DFT results

## the first intermediate in the aqueous cleavage of the Zr-O bond of Zr(OH)3-OZr(OH)3 (a cluster model of ZrO2) by HF2⁻ with NH4⁺, 3 further explicit waters, etchant at 1 mol/L, its parts already together, a path on which the metal first binds the new group; at this point: with the bond whole and a new group other than water on the metal
B3LYP-D4/C-PCM results
angle of the new bond relative to the bond to the leaving group: 103 degrees